{"formula": "V2Se5", "sg": "Pmmn", "xc": "r2SCAN+D3(BJ)", "ΔEf [eV atom⁻¹]": -0.4}
{"formula": "SrFeO2Cl", "sg": "C2/m", "xc": "M08-SO", "remark": "not the ground state", "theoretical largest energy gap near the Fermi level [eV]": 6.915, "theoretical HOMO-LUMO gap [eV]": 6.915, "largest local spin magnetic moment μ_spin [Bohr magnetons]": 4.315}
{"formula": "KIrSe2 (11-20)", "sg": "R-3m", "case": "thickness t = 5.8 Å", "xc": "r2SCAN", "mean NN distance [Å]": 2.654, "film thickness t from the outermost nuclear positions [Å]": 5.052, "shortest nearest-neighbor distance [Å]": 2.414}
{"formula": "Cs2GeCl5Br", "sg": "I4mm", "case": "(100) surface, 7.3 Å film", "xc": "r2SCAN", "theoretical lowest direct bandgap [eV]": 2.548}
{"formula": "Nb2RhCo", "sg": "P4/mmm", "xc": "PET-OMat-S (machine-learned potential)", "minimum optical phonon frequency ω_min at the Γ point (imaginary modes negative) [cm⁻¹]": 108.1}
{"formula": "CsH4AlO2F4", "sg": "C2/c", "case": "neutral hydrogen vacancy (site 2 of 2), 24-atom supercell", "xc": "MS1", "net spin magnetization integrated over the cell [Bohr magnetons]": 1}
{"formula": "L21 GdPd2In (110)", "case": "thickness t = 4.8 Å", "xc": "PBEsol+DMFT", "long-time d-shell moment in the paramagnet (maximum over sites) [Bohr magnetons]": 0.000, "largest instantaneous d-electron local moment [Bohr magnetons]": 0.712, "m*/m_band": 1.008}
{"formula": "Pb5Sn2S7 (010)", "sg": "P-1", "case": "thickness t = 13.0 Å", "xc": "SOGGA", "remark": "doubtful: it includes the strain energy of another functional's geometry", "surface energy σ [J/m2]": 0.3}
{"formula": "manganese(II) selenide", "sg": "R-3m", "case": "neutral selenium vacancy (site 1 of 2), 24-atom supercell", "xc": "PBEsol", "remark": "not the ground state; doubtful: the average over energy may be far from the value at the Fermi level itself, and can even change the other way", "density of states within about 0.4 eV of the Fermi energy [states/eV per atom]": 0.798}
{"formula": "Sr2CaPbTe4", "sg": "P2/m", "case": "neutral Te vacancy (next to 1 Ca, 2 Pb and 3 Sr), 32-atom cell", "xc": "AK13", "theoretical largest energy gap near the Fermi level [eV]": 1.529, "theoretical HOMO-LUMO gap [eV]": 1.529}
{"formula": "WMoNi2", "sg": "P4/mmm", "xc": "r2SCAN", "a-axis lattice constant [Å]": 3.725, "c-axis lattice parameter [Å]": 3.745}
{"formula": "HgPo", "sg": "P3121", "case": "(10-10) surface, 9.3 Å film", "xc": "HSE06", "theoretical E_gap [eV]": 0.0}
{"formula": "Pd2Sn3", "sg": "P63/mmc", "case": "(0001) surface, 6.5 Å film", "xc": "HSE06", "remark": "doubtful", "E_vac − EF [eV]": 3.8}
{"formula": "half-Heusler ZrNiBi (110)", "case": "thickness t = 6.6 Å", "xc": "HSE06", "density of states within about 0.2 eV of the Fermi energy [states/eV per atom]": 0.569}
{"formula": "Ba2CuZn", "sg": "R3m", "case": "(11-20) surface, 4.5 Å film", "xc": "r2SCAN+SOC", "density of states within about 0.2 eV of the Fermi energy [states/eV per atom]": 0.882}
{"formula": "CaAg2Ga2", "sg": "I4/mmm", "xc": "r2SCAN+SOC", "density of states within about 0.4 eV of the Fermi energy [states/eV per atom]": 0.465}
{"formula": "WMo2Cr", "sg": "P4mm", "xc": "PET-OMat-S (machine-learned potential)", "ΔEf [eV atom⁻¹]": 0.0}
{"formula": "Ti8N3O", "sg": "C2/m", "case": "P substituting for N (site 1 of 2), 1 in 9", "xc": "PET-OMat-S (machine-learned potential)", "energy of substitution [eV]": 2.6}
{"formula": "Ru2Co5", "case": "slab model of the (0001) surface, ~14 Å thick ({111} of the parent cubic lattice), outermost Ru replaced by Fe", "xc": "HISS", "density of states within about 0.2 eV of the Fermi energy [states/eV per atom]": 0.207, "electron spin polarization in an energy window around EF [%]": 2.26, "largest local spin magnetic moment μ_spin [Bohr magnetons]": 3.281}
{"formula": "Y8Si5As", "sg": "I-4", "case": "neutral yttrium vacancy (site 2 of 2), 28-atom supercell", "xc": "r2SCAN+SOC", "density of states within about 0.4 eV of the Fermi energy [states/eV per atom]": 0.346}
{"formula": "NiSn3", "sg": "P63/m", "xc": "r2SCAN", "a-axis lattice constant [Å]": 7.105, "c-axis lattice parameter [Å]": 3.987, "density [g/cm3]": 7.905, "mean NN distance [Å]": 2.723, "shortest nearest-neighbor distance [Å]": 2.723}
{"formula": "VNi2Zn", "sg": "Cmmm", "xc": "r2SCAN", "V/N [Å3/atom]": 12}
{"formula": "La7Pt28Al19Sn2", "sg": "P1", "case": "closely spaced dopants", "xc": "optB88-vdW", "remark": "doubtful: it includes the strain energy of another functional's geometry", "pair interaction energy (negative = attractive) [eV]": -1.514}
{"formula": "Zr2TaGe2 (100)", "sg": "P4/mbm", "case": "thickness t = 6.9 Å", "xc": "WC", "density of states within about 0.2 eV of the Fermi energy [states/eV per atom]": 1.069}